DFT results

cubic barium stannate [Pm-3m], initialized in the P4mm phase | TPSS (remark: doubtful: it includes the strain energy of another functional's geometry) | relative energy E_rel (reference: Pm-3m structure) -0.15 meV per atom
hexagonal yttrium orthoaluminate [P6_3/mmc] | PBE (remark: doubtful) | relative energy E_rel (reference: Pm-3m structure) -76.29 meV per atom